DFT results

Task: estimate the r2SCAN meta-GGA result for C2 Hf1 Ta3 (P-3m1).
Answer: ρ 14.36 g/cm^3, energy relative to competing phases 35 meV atom⁻¹, cohesive energy 8.27 eV atom⁻¹ and electronic DOS g(EF) 0.38 per eV per atom

Q: What does r2SCAN+rVV10 give for Ag1 Bi2 Cl1 Se3 (P21/m)?
A: The ρ is 7.45 g/cm^3, the energy relative to competing phases is -4 meV atom⁻¹ and the cohesive energy is 3.07 eV atom⁻¹.

Q: What does r2SCAN meta-GGA give for Ag5 Sc1 (P-62m)?
A: The ρ is 9.06 g/cm^3, the energy relative to competing phases is 56 meV atom⁻¹, the cohesive energy is 3.16 eV atom⁻¹ and the electronic DOS g(EF) is 0.56 per eV per atom.

Task: estimate the r2SCAN+rVV10 result for potassium tetraselenoantimonate (R3c).
Answer: ρ 3.67 g/cm^3, energy relative to competing phases -30 meV atom⁻¹ and cohesive energy 3.07 eV atom⁻¹

Q: What does r2SCAN meta-GGA give for Ba1 Li1 Sb1 (P63/mmc)?
A: The ρ is 4.58 g/cm^3, the energy relative to competing phases is -66 meV atom⁻¹ and the cohesive energy is 3.20 eV atom⁻¹.

Task: estimate the r2SCAN meta-GGA result for O2 Sb1 Ti2 (I4/mmm).
Answer: ρ 5.97 g/cm^3, energy relative to competing phases 127 meV atom⁻¹, cohesive energy 5.66 eV atom⁻¹ and electronic DOS g(EF) 0.24 per eV per atom

Q: What does r2SCAN+rVV10 give for Al1 In3 Sb4 (P-43m)?
A: The ρ is 5.47 g/cm^3, the energy relative to competing phases is 202 meV atom⁻¹, the cohesive energy is 2.85 eV atom⁻¹ and the electronic DOS g(EF) is 0.16 per eV per atom.

Task: estimate the r2SCAN meta-GGA result for tristrontium silicate (P4/ncc).
Answer: ρ 4.72 g/cm^3, energy relative to competing phases 6 meV atom⁻¹ and cohesive energy 5.91 eV atom⁻¹

When W (Im-3m) is measured, the density is 19.35 g/cm³ (cubic, 293 K) and the cohesive energy is 203 kcal/mol (298 K).
Task: estimate the r2SCAN meta-GGA result for tungsten (Im-3m).
Answer: ρ 19.19 g/cm^3, energy relative to competing phases -1 meV atom⁻¹, cohesive energy 7.97 eV atom⁻¹ and electronic DOS g(EF) 0.38 per eV per atom

Q: What does r2SCAN meta-GGA give for K1 O7 V3 (C2/m)?
A: The ρ is 3.56 g/cm^3, the energy relative to competing phases is 5 meV atom⁻¹ and the cohesive energy is 5.76 eV atom⁻¹.

Q: What does r2SCAN+rVV10 give for olivine-type Mg2SiS4?
A: The ρ is 2.46 g/cm^3, the energy relative to competing phases is -46 meV atom⁻¹ and the cohesive energy is 4.30 eV atom⁻¹.

Task: estimate the r2SCAN meta-GGA result for Hg2 S1 Se1 (I-42d).
Answer: ρ 7.64 g/cm^3, energy relative to competing phases 13 meV atom⁻¹ and electronic DOS g(EF) 0.01 per eV per atom

Task: estimate the r2SCAN+U result for Mo1 O6 Si2 (C2/c).
Answer: ρ 3.73 g/cm^3 and energy relative to competing phases 85 meV atom⁻¹

Q: What does r2SCAN+rVV10 give for zirconium monogermanide (Pnma)?
A: The ρ is 7.30 g/cm^3, the energy relative to competing phases is -29 meV atom⁻¹, the cohesive energy is 5.93 eV atom⁻¹ and the electronic DOS g(EF) is 0.17 per eV per atom.

Task: estimate the r2SCAN meta-GGA result for Al8 Mn4 Sc1 (I4/mmm).
Answer: ρ 4.11 g/cm^3, energy relative to competing phases 17 meV atom⁻¹, cohesive energy 3.86 eV atom⁻¹ and electronic DOS g(EF) 0.28 per eV per atom

Measurements on AgZnPS4 (Pna21) find a density of 3.829 g/cm³ (orthorhombic, calculated from X-ray cell).
Q: What does r2SCAN meta-GGA give for AgZnPS4 (Pna21)?
A: The ρ is 3.77 g/cm^3, the energy relative to competing phases is -11 meV atom⁻¹ and the cohesive energy is 3.26 eV atom⁻¹.

Task: estimate the r2SCAN meta-GGA result for Ga1 Ni3 Sc4 (Im-3m).
Answer: ρ 5.39 g/cm^3, energy relative to competing phases 41 meV atom⁻¹, cohesive energy 4.59 eV atom⁻¹ and electronic DOS g(EF) 0.60 per eV per atom

Q: What does r2SCAN meta-GGA give for Cu1 Pt1 S3 Sb1 (P212121)?
A: The ρ is 6.68 g/cm^3, the energy relative to competing phases is -13 meV atom⁻¹ and the cohesive energy is 3.93 eV atom⁻¹.

Q: What does r2SCAN+rVV10 give for Tl2InGaTe4 (I-42m)?
A: The ρ is 7.21 g/cm^3 and the cohesive energy is 3.01 eV atom⁻¹.

In experiments on ScPO4 (tetragonal, I41/amd), the density is 3.7 g/cm³.
Task: estimate the r2SCAN+U result for scandium phosphate (Cmcm).
Answer: ρ 3.29 g/cm^3 and energy relative to competing phases 61 meV atom⁻¹

Experimentally, ZnPo (F-43m) has a density of 7.2 g/cm³ (sphalerite).
Task: estimate the r2SCAN meta-GGA result for zinc polonide (F-43m).
Answer: ρ 7.20 g/cm^3, energy relative to competing phases -304 meV atom⁻¹ and cohesive energy 2.14 eV atom⁻¹

Task: estimate the r2SCAN meta-GGA result for Cu4 In1 Sc1 (F-43m).
Answer: ρ 7.94 g/cm^3, energy relative to competing phases -63 meV atom⁻¹ and electronic DOS g(EF) 0.07 per eV per atom

Q: What does r2SCAN meta-GGA give for As3 In5 S3 (Pmm2)?
A: The ρ is 4.72 g/cm^3, the energy relative to competing phases is 43 meV atom⁻¹ and the cohesive energy is 3.19 eV atom⁻¹.

Q: What does r2SCAN+rVV10 give for Al4Sb3P (I-42m)?
A: The ρ is 3.92 g/cm^3, the energy relative to competing phases is 31 meV atom⁻¹ and the cohesive energy is 3.69 eV atom⁻¹.

In experiments on ZnGeAs2 (I-42d), the density is 5.32 g/cm³ (chalcopyrite).
Q: What does r2SCAN+rVV10 give for chalcopyrite zinc germanium arsenide?
A: The ρ is 5.37 g/cm^3, the energy relative to competing phases is -65 meV atom⁻¹ and the cohesive energy is 3.18 eV atom⁻¹.

Experiment gives In2Te3 (F-43m) a density of 5.798 g/cm³ (X-ray) and a cohesive energy of 2.72 eV per atom (heats of formation).
Q: What does r2SCAN+rVV10 give for indium(III) telluride (Imm2)?
A: The ρ is 5.65 g/cm^3, the energy relative to competing phases is 9 meV atom⁻¹ and the cohesive energy is 2.97 eV atom⁻¹.

Experimentally, GeO2 (phase not stated) has a density of 4.228 g/cm³ (given as specific gravity) and a cohesive energy of 4.928 eV per atom (atomization energy per formula unit).
Q: What does r2SCAN meta-GGA give for germania (I-42d)?
A: The ρ is 3.62 g/cm^3, the energy relative to competing phases is 73 meV atom⁻¹ and the cohesive energy is 4.93 eV atom⁻¹.

Task: estimate the r2SCAN meta-GGA result for Ge2 In1 Tb2 (P4/mbm).
Answer: ρ 8.42 g/cm^3, energy relative to competing phases -6 meV atom⁻¹ and electronic DOS g(EF) 0.44 per eV per atom

Task: estimate the r2SCAN+rVV10 result for Cu2 Hg1 S1 Sn1 Te3 (Cm).
Answer: ρ 6.53 g/cm^3, energy relative to competing phases 35 meV atom⁻¹ and cohesive energy 3.08 eV atom⁻¹

Task: estimate the r2SCAN meta-GGA result for LiMg3Zn (Cmcm).
Answer: ρ 2.59 g/cm^3, energy relative to competing phases 15 meV atom⁻¹, cohesive energy 1.74 eV atom⁻¹ and electronic DOS g(EF) 0.23 per eV per atom

Task: estimate the r2SCAN meta-GGA result for Al1 Pt1 Sc1 (P-62m).
Answer: ρ 8.43 g/cm^3, energy relative to competing phases 37 meV atom⁻¹, cohesive energy 5.63 eV atom⁻¹ and electronic DOS g(EF) 0.73 per eV per atom

Q: What does HSE06 hybrid DFT give for Cd8 S1 Te7 (F-43m)?
A: The ρ is 5.59 g/cm^3 and the energy relative to competing phases is 21 meV atom⁻¹.